First-principles data

A nearest-neighbor Sr_Hf–Cu_i pair in m-hafnium oxide (lowest-energy configuration for each charge state) was studied in DD-r²SCAN (remark: not checked against measurements), where its relaxation volume for q = +1, E_F at the VBM equals 20.6 Å^3, its relaxation volume at charge +1, Fermi level at the bottom of the conduction band equals 21.9 Å^3, its formation energy shift per percent of tensile biaxial (001) strain, q = +1, at E_F = E_V equals -400 meV/% and its rate of change of formation energy with axial tensile strain, stress applied along [100] only, charge +1, electron chemical potential at the valence band maximum equals -200 meV/%. Within PBEsol, the band of the bend of OH bonded to Si (one mode per cell) at the reacting site after the step La-O-H* + Hf(NMe2)4 → La-O-Hf(NMe2)3* + HNMe2 (earlier: LaCp3 binds at O-H and loses Cp as CpH, then H2O replaces the grafted group's Cp with OH, releasing CpH (twice)) on α-cristobalite SiO2(101) with 4.9 single silanols per nm² (1.6 nm² cell) (remark: such values missed their lab check in r2SCAN+rVV10; another conformer than in r2SCAN+rVV10; other bonds also changed, which the equation doesn't show; the product may have lower forms) is found to have a band position (harmonic approximation) of 987 1/cm. Ti on Ga's site next to a vacancy of Ga in β-Ga2O3 (space group C2/m) (in its lowest form at each charge) was studied in DD-r²SCAN (remark: not checked against measurements), where its relaxation volume for q = -2, E_F at the VBM equals 2.7 Å^3, its relaxation volume at charge -2, Fermi level at the bottom of the conduction band equals -11.7 Å^3, its formation energy shift per percent of tensile biaxial (001) strain, q = -2, at E_F = E_V equals 32 meV/% and its rate of change of formation energy with axial tensile strain, stress applied along [100] only, charge -2, electron chemical potential at the valence band maximum equals -90 meV/%. Within r²SCAN + one-dimensional multiphonon theory with HSE06 coupling, Re_Al in alpha-alumina (space group R-3c, No. 167) (spin state with total moment 1 μB for defect charge +3 and 2 μB for defect charge +2) (remark: the repulsion is overstated; such values missed their lab check badly, and real capture can be far faster) is found to have a σ_p (direct multiphonon, 300 K, q = +2) of 5e-22 cm².